formula; space group; system; functional; computed band gap [eV]; lab value
AsTaF8; Cmmm; P = 1.5 GPa; PBE0@PBE; 5.0; -
ordered In0.5Ga0.5As; P-4m2; constrained to the InGaSb2 lattice; HSEsol; 0.0; In0.5Ga0.5As (alloy): band gap 0.8 eV (polycrystal, 100 K, direct, n = 5e16 to 2.5e18 cm-3, photoconductivity)
2H-CuScO2; P6_3/mmc; ε_biax = -2% in the (0001) plane; GW (G₀W₀@PBE); 3.4; unstrained CuScO2 (phase not stated): optical gap 3.3 eV
WO3; P4/nmm; ε_biax = -1% in the (001) plane; HSE06@PBE; 2.2; unstrained WO3 (P21/c): band gap 2.7 eV
Pb2CdSe3; P-3m1; -; RPBE; 0.8; -
ZrPtS2Se2; -; ultrathin sheet, ε = +4.5% along the shortest lattice translation, zero transverse strain; WC; 0.6; -
HgAlGaS4; P2; sheared by +1.5% between the [010] and [100] axes; PBE; 2.0; -
MgSO4; Cmcm; ε_biax = -1.5% in the (001) plane; HSE06@PBE; 8.0; -